Relaxed structures from a DFT study of these cases:
- an O vacancy with added H near the interface of Al2O3 on In-terminated InAs(001)
- an O vacancy near the interface of Al2O3 on In-terminated InAs(001)

They can include metastable forms and reference structures, such as a clean host or a free molecule. Learned potentials proposed many of the starting structures, and made any amorphous part.

A periodic cell (Al62As40H3In48O103, charge -3), relaxed in r2SCAN:
256
Lattice="12.2171 0 0 0 12.2171 0 -0.1269 -0.2775 28.9809" pbc="T T T"
In 3.286 5.478 0.069
In 2.478 0.637 0.317
In 6.352 8.779 0.522
In 9.03 6.162 0.611
In 12.028 9.132 0.588
In 6.168 3.047 0.71
In 9.34 11.815 0.679
As 1.434 4.217 1.518
As 4.512 7.337 1.676
As 1.605 10.681 1.745
As 4.543 1.408 1.915
As 10.784 1.376 1.918
As 7.501 10.59 2.03
As 10.735 7.44 2.106
As 7.64 4.603 2.166
In 3.052 9.016 3.208
In 2.996 2.971 3.315
In 0.232 5.868 3.288
In 9.227 2.917 3.418
In 9.141 9.027 3.449
In 0.105 12.056 3.417
In 6.066 -0.025 3.51
In 5.987 6.052 3.524
As 1.592 1.396 4.936
As 10.833 4.424 4.882
As 1.639 7.473 4.871
As 4.585 10.477 4.87
As 10.746 10.532 4.932
As 7.713 1.398 4.983
As 4.521 4.413 4.964
As 7.629 7.514 4.99
In 9.236 5.918 6.381
In 0.068 8.956 6.395
In 3.111 12.032 6.408
In 0.045 2.878 6.455
In 6.129 2.899 6.455
In 3.085 5.977 6.494
In 6.127 9.044 6.484
In 9.234 12.048 6.464
As 7.716 4.404 7.949
As 10.783 7.398 7.943
As 1.586 10.503 7.933
As 4.662 1.293 7.975
As 10.756 1.345 7.987
As 1.604 4.366 7.984
As 4.68 7.444 8.004
As 7.702 10.527 8
In 9.238 8.926 9.439
In 3.168 9.027 9.446
In 3.128 2.815 9.49
In 9.221 2.867 9.494
In 0.049 5.832 9.505
In 6.183 5.868 9.523
In 0.083 12.027 9.466
In 6.209 12.041 9.567
As 1.68 7.394 10.869
As 10.768 10.481 10.942
As 1.585 1.307 11.041
As 4.691 4.264 11.027
As 7.772 7.374 10.989
As 7.731 1.382 11.077
As 10.837 4.234 11.08
As 4.664 10.49 11.062
In 0.156 8.919 12.318
In 3.133 5.858 12.443
In 9.281 5.797 12.496
In 6.212 8.865 12.51
In 9.335 12.056 12.512
In 3.168 12.093 12.566
In 0.125 2.721 12.737
In 6.161 2.784 12.722
As 10.934 7.366 13.794
As 4.903 7.072 13.939
As 1.641 10.381 13.944
As 7.654 10.604 13.89
As 1.7 4.364 14.124
As 7.786 4.367 14.126
As 10.95 1.003 14.305
As 4.489 1.367 14.27
In 3.358 8.809 15.046
In 9.315 8.983 15.005
In 9.022 2.423 15.35
In 0.058 5.883 15.501
H 8.15 7.768 15.624
In 5.973 11.836 15.586
In 3.74 3.622 15.765
In 0.138 11.283 15.871
O 7.343 1.242 15.968
O 4.895 9.985 15.99
In 6.189 5.413 16.088
O 10.967 9.751 16.24
H 3.093 5.337 16.611
O 10.858 5.046 16.666
O 1.084 6.968 17.025
O 6.353 7.437 17.021
O 3.644 7.817 17.087
O 1.263 0.273 17.246
Al 5.148 8.706 17.181
O 8.954 2.672 17.418
O 2.496 2.811 17.369
O 8.489 9.733 17.434
O 9.649 7.603 17.548
O 1.353 9.931 17.528
O 8.016 5.242 17.577
Al 9.712 5.86 17.601
Al 7.904 8.038 17.618
Al 7.264 1.348 17.723
Al 2.667 6.414 17.717
Al 10.423 9.234 17.83
O 6.048 0.04 17.9
Al 0.969 1.889 17.857
O 11.492 1.97 17.877
Al 1.024 8.354 18.099
O 8.631 0.518 18.509
Al 8.183 3.766 18.541
Al 1.812 11.329 18.451
O 5.732 9.61 18.557
Al 8.629 11.024 18.607
Al 9.99 1.798 18.727
O 6.688 2.777 18.691
O 10.398 10.783 18.783
O 11.714 8.537 18.946
Al 5.103 11.225 18.939
O 3.429 11.449 18.925
Al 2.897 3.317 19.015
O 2.487 5.051 19.056
O 2.226 7.586 19.222
O 5.507 5.101 19.343
O 9.736 5.728 19.382
O 7.542 7.638 19.38
O 1.566 2.267 19.578
O 9.123 3.049 19.875
Al 6.228 6.52 19.917
O 0.746 11.634 19.937
Al 5.778 3.528 20.025
O 7.966 10.232 19.985
O 4.181 2.718 20.109
Al 6.487 9.181 20.214
Al 11.153 11.553 20.162
O 10.568 0.974 20.34
O 0.022 6.213 20.294
O 5.126 7.853 20.275
O 11.449 3.436 20.511
Al 10.928 5.049 20.478
Al 1.723 5.74 20.515
Al 3.406 7.998 20.474
Al 11.499 7.885 20.572
Al 8.864 6.648 20.728
O 5.485 10.788 20.74
Al 0.75 2.842 21.011
O 9.763 8.151 20.96
O 2.886 9.497 21.209
O 7.291 6.105 21.281
Al 9.997 2.409 21.378
Al 1.466 -0.009 21.482
O 2.941 6.609 21.459
Al 8.849 9.74 21.454
O 10.543 10.531 21.505
O 3.224 0.132 21.626
O 5.845 1.104 21.649
Al 4.153 1.692 21.644
O 6.634 3.6 21.568
O 1.619 4.269 21.593
O 9.939 5.561 21.816
O 0.256 8.314 21.905
O 7.252 8.82 21.942
Al 4.02 10.694 21.909
O 0.74 1.462 22.095
Al 6.534 11.763 22.248
O 8.673 1.68 22.345
O 8.208 11.175 22.363
Al 1.591 9.373 22.493
O 0.768 10.973 22.505
Al 6.989 2.197 22.612
Al 6.973 5.164 22.746
O 3.728 2.73 22.941
O 10.848 3.007 22.939
Al 3.902 6.455 22.931
O 5.147 5.191 22.953
O 4.736 7.947 23.094
Al 11.33 10.772 23.095
O 5.302 10.938 23.154
O 0.038 5.664 23.313
Al 1.393 4.613 23.366
Al 6.434 8.169 23.399
Al 8.89 0.215 23.474
O 10.748 0.226 23.479
O 8.377 4.372 23.535
Al 10.31 4.992 23.539
Al 11.965 1.741 23.624
O 2.969 10.411 23.581
O 7.069 0.601 23.784
Al -0.056 7.451 23.76
O 1.762 8.218 23.774
Al 4.691 3.765 23.922
O 2.752 5.586 24.036
O 7.097 6.624 24.005
O 11.427 9.317 24.091
O 6.25 2.886 24.155
O 0.945 3.182 24.249
O 10.382 6.731 24.262
Al 4.224 11.304 24.458
O 4.433 0.694 25.018
O 6.478 9.096 24.975
Al 2.621 9.162 25.024
O 8.828 11.348 24.966
O 0.569 0.906 25.094
Al 8.294 3.655 25.149
Al 6.422 1.3 25.334
O 10.011 4.189 25.349
O 4.467 4.573 25.549
O 0.35 7.503 25.62
Al 7.401 10.469 25.579
Al 3.336 5.961 25.728
O 3.537 7.755 25.733
Al 1.239 2.444 25.822
Al 7.233 6.408 25.803
Al 11.917 9.236 25.834
O 4.134 10.166 25.807
O 8.131 2.018 25.873
O 1.35 10.119 25.882
Al 10.363 6.852 25.996
O 7.189 4.631 26.172
Al 5.14 8.466 26.228
O 11.289 10.903 26.226
Al 0.594 11.744 26.229
O 6.359 11.743 26.233
O 8.681 7.076 26.495
Al 4.036 1.402 26.598
O 2.734 2.44 26.597
O 5.793 6.908 26.618
Al 9.639 11.154 26.56
O 5.575 2.26 26.663
Al 5.606 4.036 26.791
O 10.665 8.417 26.826
Al 10.874 4.031 26.875
O 8.366 9.937 26.94
O 0.165 3.157 26.975
O 11.368 5.726 27.046
O 2.253 5.686 27.082
Al 0.709 6.632 27.145
Al 5.008 11.021 27.167
Al 8.709 1.798 27.602
O 3.964 0.046 27.747
O 9.432 0.194 27.708
O 0.84 0.295 27.748
Al 9.116 8.568 27.755
O 5.458 9.44 27.758
O 10.068 2.867 27.918
H 9.156 5.056 28.119
O 4.992 4.258 28.422
O 0.912 7.697 28.452
O 7.489 1.698 28.791
In 12.087 2.002 28.791
O 10.101 9.774 28.876
O 8.075 7.756 28.963

A periodic cell (Al62As40H3In48O103, charge -2, net moment 1 μB), relaxed in r2SCAN:
256
Lattice="12.2171 0 0 0 12.2171 0 -0.1269 -0.2775 28.9809" pbc="T T T"
In 3.266 5.446 0.015
In 2.64 0.233 0.326
In 6.307 8.745 0.498
In 11.949 9.054 0.537
In 6.14 3.013 0.632
In 8.965 6.13 0.551
In 9.252 11.824 0.655
As 1.41 4.151 1.442
As 4.474 7.29 1.639
As 1.505 10.567 1.782
As 10.763 1.314 1.911
As 4.435 1.449 1.863
As 7.436 10.567 1.999
As 7.599 4.552 2.116
As 10.674 7.377 2.069
In 3.052 8.937 3.215
In 2.909 2.976 3.337
In 0.13 5.769 3.251
In 9.195 2.895 3.39
In 9.096 8.998 3.414
In 5.959 6.014 3.489
In 0.066 12.029 3.454
In 5.948 12.133 3.453
As 1.58 7.386 4.797
As 1.561 1.364 4.944
As 7.634 1.354 4.887
As 4.496 4.384 4.933
As 10.782 4.367 4.888
As 4.526 10.436 4.868
As 10.701 10.483 4.908
As 7.594 7.479 4.954
In 6.104 2.86 6.43
In 9.193 5.898 6.377
In 0.037 8.895 6.364
In 3.079 12 6.43
In 9.165 12.018 6.416
In 0.009 2.84 6.474
In 3.047 5.942 6.469
In 6.104 9.006 6.47
As 7.682 4.368 7.924
As 10.757 7.364 7.926
As 1.547 10.451 7.908
As 4.644 1.265 7.961
As 10.696 1.301 7.957
As 1.578 4.338 7.97
As 4.642 7.412 7.974
As 7.67 10.498 7.977
In 9.221 8.907 9.427
In 3.144 8.998 9.44
In 0.042 11.989 9.444
In 3.112 2.794 9.486
In 9.195 2.844 9.488
In 0.029 5.808 9.504
In 6.151 5.839 9.506
In 6.189 12.015 9.565
As 1.661 7.368 10.866
As 10.746 10.454 10.938
As 1.559 1.276 11.009
As 4.672 4.243 11.021
As 7.75 7.348 10.961
As 4.647 10.461 11.048
As 7.711 1.359 11.07
As 10.817 4.21 11.067
In 0.143 8.899 12.322
In 3.123 5.842 12.449
In 9.265 5.783 12.486
In 6.206 8.844 12.501
In 9.324 12.043 12.511
In 3.153 12.075 12.551
In 0.118 2.702 12.728
In 6.152 2.771 12.725
As 10.917 7.348 13.796
As 4.9 7.058 13.939
As 1.635 10.367 13.938
As 7.647 10.586 13.883
As 1.693 4.344 14.124
As 7.778 4.359 14.125
As 10.949 0.988 14.298
As 4.474 1.352 14.258
In 3.365 8.807 15.044
In 9.326 8.99 15.015
In 9.027 2.419 15.343
In 0.063 5.878 15.504
In 5.976 11.837 15.58
H 8.153 7.785 15.65
In 3.74 3.612 15.768
In 0.152 11.284 15.876
O 7.351 1.236 15.962
O 4.899 9.984 15.988
In 6.189 5.414 16.098
O 10.98 9.753 16.246
H 3.09 5.334 16.609
O 10.873 5.046 16.68
O 1.087 6.972 17.029
O 6.357 7.435 17.037
O 3.651 7.819 17.087
Al 5.154 8.708 17.183
O 1.271 0.281 17.253
O 8.958 2.669 17.413
O 2.499 2.814 17.382
O 8.506 9.745 17.437
O 1.365 9.938 17.532
O 8.037 5.255 17.592
Al 9.733 5.872 17.612
O 9.669 7.614 17.551
Al 7.92 8.045 17.603
Al 7.277 1.355 17.718
Al 2.672 6.417 17.715
Al 10.439 9.244 17.84
O 6.055 0.051 17.895
Al 0.977 1.894 17.873
O 11.502 1.982 17.89
Al 1.033 8.361 18.102
O 8.64 0.529 18.52
Al 8.199 3.77 18.537
Al 1.823 11.336 18.456
O 5.741 9.618 18.556
Al 8.646 11.036 18.607
Al 9.999 1.807 18.732
O 6.703 2.786 18.691
O 10.413 10.795 18.793
Al 5.114 11.235 18.932
O 3.439 11.449 18.938
Al 2.906 3.325 19.021
O 11.732 8.553 18.964
O 2.498 5.059 19.065
O 2.238 7.596 19.224
O 5.515 5.117 19.339
O 9.768 5.759 19.392
O 7.562 7.662 19.376
O 1.578 2.278 19.602
O 9.146 3.068 19.875
Al 6.248 6.536 19.897
O 0.761 11.653 19.944
Al 5.793 3.544 20.017
O 7.982 10.255 19.991
O 4.198 2.731 20.108
Al 6.509 9.193 20.205
Al 11.168 11.571 20.168
O 0.048 6.238 20.325
O 5.146 7.866 20.285
O 10.588 0.993 20.352
O 11.47 3.46 20.534
Al 10.951 5.074 20.489
Al 1.746 5.756 20.522
Al 3.423 8.016 20.465
Al 11.518 7.907 20.594
Al 8.884 6.675 20.723
O 5.504 10.804 20.737
Al 0.769 2.861 21.038
O 9.78 8.177 20.97
O 2.901 9.505 21.224
O 7.312 6.117 21.263
Al 10.03 2.435 21.385
Al 1.48 0.019 21.484
O 2.96 6.634 21.462
Al 8.869 9.761 21.456
O 10.56 10.56 21.524
O 3.241 0.149 21.624
O 5.869 1.117 21.648
Al 4.176 1.704 21.633
O 6.649 3.612 21.565
O 1.633 4.293 21.619
O 9.963 5.591 21.827
O 7.268 8.839 21.937
Al 4.036 10.716 21.89
O 0.248 8.34 21.954
O 0.772 1.487 22.134
Al 6.553 11.771 22.237
O 8.703 1.704 22.354
O 8.228 11.19 22.374
Al 1.608 9.4 22.512
O 0.785 10.999 22.507
Al 7.013 2.209 22.603
Al 7 5.178 22.724
O 3.751 2.733 22.938
O 5.174 5.204 22.947
Al 3.933 6.467 22.92
O 10.886 3.029 22.961
O 4.755 7.958 23.131
Al 11.355 10.811 23.108
O 5.308 10.964 23.147
Al 1.409 4.638 23.388
O 0.049 5.684 23.365
Al 6.461 8.181 23.387
Al 8.919 0.239 23.469
O 10.786 0.263 23.51
O 8.395 4.383 23.522
Al 10.338 5.029 23.546
O 2.968 10.439 23.592
Al 11.994 1.765 23.666
O 7.094 0.612 23.785
Al -0.047 7.491 23.779
O 1.752 8.267 23.817
Al 4.715 3.776 23.903
O 2.772 5.624 24.029
O 7.134 6.638 23.982
O 6.271 2.894 24.158
O 11.442 9.398 24.158
O 0.986 3.205 24.295
O 10.394 6.783 24.266
Al 4.226 11.337 24.44
O 4.439 0.717 25.035
O 6.519 9.111 24.964
Al 2.633 9.207 25.05
O 8.885 11.367 24.962
Al 8.304 3.668 25.13
O 0.578 0.945 25.218
Al 6.437 1.317 25.324
O 10.016 4.211 25.345
O 4.462 4.565 25.533
Al 7.445 10.489 25.547
Al 3.364 5.99 25.713
O 0.338 7.547 25.65
Al 7.259 6.425 25.774
O 3.53 7.787 25.759
O 4.175 10.185 25.78
O 8.137 2.036 25.877
Al 1.258 2.501 25.883
Al 11.947 9.293 25.885
Al 10.391 6.914 25.999
O 1.395 10.176 25.974
O 7.204 4.649 26.155
Al 5.158 8.472 26.188
O 6.403 11.763 26.212
O 11.348 10.948 26.379
Al 0.644 11.806 26.381
O 8.694 7.122 26.478
Al 4.051 1.418 26.614
O 5.79 6.898 26.56
Al 9.668 11.182 26.562
O 5.594 2.27 26.678
O 2.732 2.435 26.705
Al 5.619 4.059 26.763
Al 10.85 4.072 26.879
O 10.678 8.462 26.876
O 8.383 9.975 26.936
O 0.139 3.179 27.021
O 2.253 5.677 27.042
O 11.367 5.756 27.048
Al 0.723 6.636 27.139
Al 5.072 11.011 27.123
Al 8.692 1.801 27.597
O 4.003 0.009 27.728
O 9.468 0.225 27.71
O 5.478 9.431 27.729
Al 9.087 8.584 27.756
O 0.936 0.374 27.947
O 10.026 2.906 27.928
H 9.114 5.074 28.037
O 5.003 4.269 28.395
O 0.937 7.666 28.475
O 7.487 1.616 28.802
In 11.948 2.061 28.815
O 8.03 7.739 28.935
O 10.03 9.755 28.937

A periodic cell (Al62As40H3In48O103, charge +1), relaxed in r2SCAN:
256
Lattice="12.2171 0 0 0 12.2171 0 -0.1269 -0.2775 28.9809" pbc="T T T"
In 3.287 5.447 0.027
In 2.699 0.206 0.34
In 6.303 8.749 0.518
In 11.947 9.041 0.521
In 6.166 3.015 0.63
In 8.953 6.131 0.571
In 9.22 11.84 0.652
As 1.369 4.208 1.442
As 4.425 7.337 1.639
As 1.456 10.603 1.777
As 10.712 1.359 1.905
As 4.404 1.515 1.872
As 7.387 10.613 1.999
As 7.545 4.598 2.139
As 10.623 7.43 2.088
In 2.99 8.989 3.21
In 2.842 3.032 3.336
In 0.071 5.822 3.251
In 9.149 2.955 3.391
In 9.036 9.057 3.418
In 0.014 12.085 3.444
In 5.891 6.07 3.484
In 5.885 12.172 3.451
As 1.485 7.476 4.797
As 7.544 1.439 4.876
As 1.461 1.451 4.945
As 4.391 4.483 4.927
As 10.699 4.452 4.897
As 4.419 10.521 4.875
As 10.606 10.586 4.9
As 7.49 7.569 4.95
In 12.135 8.994 6.348
In 6.001 2.967 6.392
In 9.087 5.996 6.356
In 2.959 12.091 6.427
In 9.061 12.116 6.411
In 12.125 2.928 6.481
In 2.956 6.055 6.463
In 5.988 9.09 6.464
As 4.491 1.429 7.926
As 7.534 4.503 7.906
As 10.588 7.514 7.918
As 1.401 10.558 7.908
As 10.557 1.424 7.968
As 1.437 4.498 7.955
As 4.498 7.55 8.007
As 7.523 10.62 7.96
In 9.038 9.041 9.437
In 12.102 12.092 9.442
In 6.02 -0.049 9.483
In 2.969 2.971 9.455
In 9.03 2.987 9.459
In 6.03 5.987 9.505
In 12.111 5.998 9.459
In 2.966 9.12 9.472
As 1.397 1.451 10.947
As 1.452 7.536 10.936
As 7.499 1.508 11.024
As 4.505 4.429 11.036
As 10.619 4.439 10.993
As 7.545 7.529 11.028
As 10.557 10.584 10.958
As 4.422 10.724 11.007
In 9.059 -0.043 12.448
In -0.045 9.09 12.414
In 5.923 9.113 12.439
In 2.867 5.922 12.471
In 9.18 6.016 12.516
In 2.953 0.102 12.576
In 12.113 2.904 12.564
In 5.904 2.86 12.679
As 7.418 10.741 13.934
As 1.222 10.853 13.937
As 7.602 4.432 14.002
As 10.788 7.547 13.996
As 4.282 7.602 13.95
As 1.522 4.311 14.076
As 10.614 1.299 14.15
H 7.868 7.737 14.243
As 4.302 1.534 14.367
In 6.578 6.658 14.828
In 9.281 9.392 15.126
In 2.845 9.476 15.313
In 8.802 2.631 15.438
In 0.065 5.89 15.486
In 5.836 12.012 15.672
In 11.914 11.967 15.912
In 3.427 3.698 15.976
O 7.229 1.398 16.129
O 4.651 10.039 16.192
O 11.052 10.037 16.271
O 6.716 7.812 16.641
O 10.843 5.264 16.711
O 1.5 6.651 16.991
Al 5.257 8.677 17.103
O 1.393 -0.005 17.197
O 8.361 9.989 17.224
H 5.131 6.4 17.259
O 4.402 7.023 17.406
O 1.834 9.505 17.376
O 2.331 2.58 17.526
O 9.208 2.783 17.453
O 9.613 7.832 17.459
O 11.526 1.351 17.695
Al 9.704 6.034 17.695
Al 7.919 8.36 17.784
Al 10.738 9.234 17.797
Al 7.194 1.287 17.871
O 8.121 5.311 17.913
Al 2.936 5.998 17.892
O 6.014 -0.015 17.974
Al 1.009 1.512 18.05
Al 1.294 8.022 18.083
Al 1.928 11.007 18.332
O 8.677 0.538 18.523
Al 8.3 3.745 18.599
O 5.805 9.474 18.555
Al 8.711 11.033 18.579
Al 10.105 1.757 18.671
O 6.814 2.756 18.794
O 10.444 10.66 18.812
O 11.966 8.421 18.856
Al 5.141 11.078 18.977
O 3.468 11.249 18.965
O 2.559 7.394 19.142
Al 2.841 2.995 19.161
O 2.574 4.765 19.173
O 10.075 6.012 19.421
O 7.552 7.667 19.36
O 5.492 5.08 19.451
O 1.607 1.831 19.794
O 0.822 11.41 19.79
O 9.32 3.046 19.918
O 11.872 3.507 19.904
Al 6.38 6.44 19.931
O 8.066 10.147 19.924
O 4.26 2.573 20.137
Al 5.807 3.499 20.069
Al 11.266 11.455 20.145
O 10.705 0.912 20.278
O 0.263 6.194 20.338
Al 6.568 9.095 20.271
Al 11.16 4.983 20.351
O 5.275 7.756 20.403
Al 3.554 7.839 20.525
Al 1.839 5.484 20.637
Al 11.628 7.79 20.556
O 5.579 10.669 20.749
Al 9.099 6.58 20.829
O 9.891 8.143 20.987
Al 0.574 2.691 21.155
O 2.99 9.342 21.226
Al 1.634 -0.067 21.274
Al 10 2.211 21.346
O 7.498 6.035 21.253
Al 8.95 9.713 21.444
O 3.025 6.468 21.495
O 10.621 10.526 21.512
O 3.383 -0.005 21.577
O 5.972 1.023 21.643
O 6.724 3.545 21.589
Al 4.253 1.567 21.668
O 1.601 4.099 21.725
O 10.193 5.458 21.783
Al 4.107 10.565 21.917
O 0.289 8.275 21.954
O 7.362 8.797 21.972
O 1.022 1.279 22.182
O 0.879 10.915 22.347
O 8.308 11.172 22.329
Al 6.614 11.689 22.275
O 11.316 2.75 22.404
O 8.786 1.678 22.473
Al 1.675 9.32 22.488
Al 7.053 2.128 22.622
Al 7.067 5.136 22.725
O 3.907 2.618 22.974
O 5.246 5.144 22.953
Al 3.983 6.381 22.97
Al 11.485 10.763 23.06
O 4.801 7.887 23.154
O 5.372 10.87 23.169
Al 6.51 8.141 23.412
Al 8.988 0.149 23.518
O 10.876 0.193 23.514
O 8.519 4.43 23.494
Al 1.392 4.551 23.456
O 0.053 5.641 23.486
Al -0.016 1.56 23.611
Al 10.35 5.198 23.587
O 3.017 10.364 23.584
O 7.143 0.532 23.807
Al 0.02 7.497 23.793
O 1.799 8.207 23.827
Al 4.817 3.714 23.922
O 7.189 6.598 23.988
O 2.794 5.531 24.056
O 6.423 2.881 24.174
O 11.555 9.399 24.166
O 0.94 3.094 24.315
O 10.395 6.88 24.262
Al 4.262 11.291 24.434
O 4.517 0.663 25.045
O 6.569 9.061 24.99
O 8.947 11.293 24.984
Al 8.349 3.615 25.07
Al 2.685 9.154 25.062
O 0.713 0.823 25.227
O 10.135 4.103 25.21
Al 6.511 1.254 25.355
O 4.541 4.533 25.531
Al 7.489 10.442 25.579
Al 3.401 5.925 25.73
O 0.339 7.527 25.675
Al 7.324 6.395 25.788
O 3.578 7.725 25.766
O 4.215 10.143 25.777
O 8.208 1.989 25.858
Al 1.303 2.405 25.898
Al 12.001 9.287 25.912
Al 10.454 6.954 26.017
O 1.46 10.119 26.023
O 7.295 4.61 26.145
Al 5.204 8.415 26.205
O 6.46 11.726 26.246
O 11.409 10.929 26.433
Al 0.724 11.751 26.445
O 8.754 7.105 26.499
Al 4.112 1.393 26.609
O 5.852 6.847 26.58
Al 9.721 11.142 26.604
O 5.658 2.249 26.675
O 2.799 2.419 26.679
Al 5.693 4.046 26.772
Al 10.923 4.017 26.784
O 10.72 8.475 26.927
O 0.191 3.112 27.026
O 11.387 5.707 26.995
O 8.414 9.957 26.976
O 2.28 5.638 27.055
Al 5.101 10.975 27.12
Al 0.746 6.589 27.152
Al 8.729 1.795 27.585
O 4.038 -0.018 27.731
O 9.504 0.218 27.716
O 5.498 9.395 27.733
Al 9.103 8.568 27.795
O 10.053 2.92 27.866
O 0.985 0.386 27.992
H 9.128 5.05 28.087
O 5.023 4.26 28.39
O 0.927 7.586 28.518
O 7.535 1.635 28.811
In 11.92 2.069 28.823
O 8.018 7.737 28.953
O 10.024 9.763 28.974
